- rhombohedral La₆O₁₂U [R3̄]: DFT (r2SCAN) density 6.62 g/cm³, energy above competing phases -54 meV/atom, cohesive energy 7.06 eV/atom
- NaTi2Nb2N5 [C2/m]: DFT (r2SCAN) bulk modulus 268 GPa